- hexagonal BN, complex of antisite B on the N sublattice and an Al dopant on a B site (BN–AlB), at the measured lattice, charge -1, spin 1/2, about Cs symmetry, nucleus: B with 3 B at 1.62 to 1.82 Å and 1 Al at 1.91 Å, part of the defect and with the most spin: r2SCAN on HSE06 geometries (remark: in a test radical the isotropic part was over 25% off the all-electron value) isotropic ¹¹B hyperfine coupling a 187 MHz, axial ¹¹B hyperfine coupling b (A∥ = a + 2b) 33.0 MHz